Ba2Bi2O5 in P21/c, monoclinic | HSE06 | calculated least direct gap: 3.00 eV
Bi2Sr5Te2 in Cmcm, orthorhombic | HSE06 | calculated least direct gap: 1.14 eV | calculated band gap with spin-orbit coupling: 0.82 eV
K2MgSn in Cmcm | HSE06 | calculated least direct gap: 0.25 eV | calculated band gap with spin-orbit coupling: 0.14 eV
WN2 in P6422 | r2SCANh | calculated least direct gap: 1.83 eV | calculated band gap with spin-orbit coupling: 1.65 eV | density: 5.70 g/cm³ | energy above competing phases: 196 meV/atom [lab value: WN2 (hexagonal): density = 7700 kg/m³]
HfO3Tl2 in P21/m, monoclinic | r²SCAN | calculated least direct gap: 2.08 eV
Ca2ZnGeO5 in Pnma | HSE06 | calculated least direct gap: 3.58 eV
Ba2ThTe4 in I-42d | HSE06 | calculated least direct gap: 1.75 eV | calculated band gap with spin-orbit coupling: 1.56 eV
In6IrO12 in R-3, rhombohedral | HSE06 | calculated least direct gap: 1.91 eV | calculated band gap with spin-orbit coupling: 1.70 eV
CuGaCl4 in I-4 | HSE06 | calculated least direct gap: 3.93 eV | density: 2.70 g/cm³ | energy above competing phases: -46 meV/atom
La2O9Si3 in P63/m, hexagonal | HSE06 | calculated least direct gap: 6.32 eV
AlC3Y3 in Pnma, orthorhombic | HSE06 | calculated least direct gap: 0.56 eV | calculated band gap with spin-orbit coupling: 0.53 eV
RbAlTaO3F3 in I212121 | HSE06 | calculated least direct gap: 6.10 eV
I12Mg3Sb2Sn3 in P3m1, trigonal | HSE06 | calculated least direct gap: 1.32 eV
As7Ga5O25 in P3, trigonal | HSE06 | calculated least direct gap: 4.52 eV | calculated band gap with spin-orbit coupling: 4.47 eV
wolframite-type InO4Ta | r²SCAN | calculated least direct gap: 4.43 eV
Cd6Cs12Te11 in Cm, monoclinic | r2SCAN+rVV10 | calculated least direct gap: 1.80 eV